Formula & Symmetry & Method & n$_{⊥c}$ (λ = 589 nm) & c-axis refractive index at 589 nm \\
\hline
vanadium(II) bromide & No. 164 & r2SCAN+U+rVV10 shifted to the HSE06 gap & 2.04 & 1.96 \\